Task: estimate the r²SCAN+rVV10 result for a V_S–Cl pair near the amorphous Al2O3/1L MoS2 heterointerface (1.5 Å from interface 1 in monolayer MoS2) (remark: one site in one model; not checked against measurements).
Answer: passivation reaction energy (negative if exothermic) exchanging atoms with Cl2 molecules at a Fermi level at mid-gap of monolayer MoS2 -2.52 eV and passivation reaction energy (negative if exothermic) from HCl, releasing 1/2 H2 (Fermi level at mid-gap of monolayer MoS2) -1.56 eV

Task: estimate the HISS result for a Si dangling bond (backed by two Si and one Ge) with added Cl near the interface of SiO2 on Si0.5Ge0.5(001) strained to Si (distance from interface 2 into the Si0.5Ge0.5: 0.8 Å) (remark: one site in one model; the site was built around H, so may be tight; a lower structure may be missing; not checked against measurements).
Answer: ΔE_rxn for passivation at E_F = (E_C + E_V)/2 of Si0.5Ge0.5 (molecular Cl2 reservoir, negative = exothermic) -2.15 eV and passivation reaction energy (negative if exothermic) from HCl, releasing 1/2 H2, Fermi level at mid-gap of Si0.5Ge0.5 -1.13 eV